Formula  Case  Theory  Remark  Bader net atomic charge (NAC) of Al [e]  Distance the Al atom is displaced outwards [angstrom]  d_min(Al–surface) [angstrom]  Residual coordination number of the Al atom to the surface
glassy AlF3  top Al atom (originally bonded to 5 F) carrying 1 H (the surface has 1 F fewer), 1.39 nm² cell  r2SCAN+rVV10  one site of one small amorphous model  2.55  0.05  1.81  4